Computed values

Calculations on NaGaSe2O8 (C2/m) (on the lattice of AgGaSe2O8) with HSE06 yield a theoretical band gap of 4.86 eV. With WC, we obtain for InAlGe2 (P4/mmm) (on the lattice of InAlSn2) a density of states within about 0.2 eV of the Fermi level of 0.435 states/eV per atom and a mean Fermi velocity of 9.115 10⁵ m/s. With PBEsol, we obtain for Ga₅AlN₂P₄ (#156) (+1.6% biaxial strain in the (11-20) plane) an energy relative to the unstrained cell of 5.220 meV/atom and a mean in-plane stress, positive in tension of 3.049 GPa. With HISS, we obtain for ScSnIO₆ (#149) (+1.2% biaxial strain in the (0001) plane) a theoretical band gap of 2.60 eV.